Calculated properties

Calculations on the decomposition of chemisorbed or physisorbed NH2 to surface-bound NH and H on Co/Si-terminated CoSi2(110) with harmonic transition-state theory on optB88-vdW//rev-vdW-DF2 (remark: the same calculation in rev-vdW-DF2 missed its lab check on barriers) yield a log10(k_f/s⁻¹) at 200 °C of 2.1, a log10(k_f/s⁻¹) at 300 °C of 4.0, a log10(k_f/s⁻¹) at 400 °C of 5.4 and a log₁₀(k_−1/s⁻¹), reverse step, per site with θ = 1 for each reacting adsorbate, T = 300 °C of 3.5.
With DFT (PBEsol), we obtain for tetragonal Hf0.5Zr0.5O2 (P42/nmc) (coherent with the (101) plane of the polar phase at +1% biaxial strain, in its own most stable orientation, one SQS supercell (Hf16Zr16O64)) (remark: not checked against measurements) a mean optical dielectric constant of 5.37.
With PBEsol on r2SCAN geometries, we obtain for a substitutional Co dopant in cubic tungsten in Pm-3n (energetically preferred site among the inequivalent ones) (remark: not checked against measurements) a heat of solution of Co from bulk cobalt of 0.45 eV.
Calculations on the reaction Cl* + H* → HCl(g) (recombinative desorption) at neighbouring atoms of two dimers in one row (Ge-Cl and Ge-H) on otherwise clean Si0.5Ge0.5(001)-2×1, strained to the lattice of Si (−2.0%) (2.36 nm² cell) with RPBE//r2SCAN+rVV10 (remark: not checked against measurements; one random arrangement of the alloy) yield an E_rxn to fully separated products of 1.07 eV, a reaction energy ΔE before by-product desorption, products adsorbed of 1.01 eV and a product desorption energy of 0.06 eV.